Formula, Space group, Theory, Formation energy per atom [eV per atom]
Ga3YO6, "P21/c, monoclinic", r2SCAN+rVV10, -2.60